First-principles data

With DFT (PBEsol), we obtain for hexagonal dinickel germanide (P63/mmc, no. 194) (under uniaxial strain of +1% in the [0001] direction) a D(E) averaged from about 0.2 eV below to about 0.2 eV above EF of 0.607 states/eV per atom, an energy difference ΔE with respect to the unstrained lattice of 0.876 meV/atom and a uniaxial stress σ (positive in tension) of 2.584 GPa.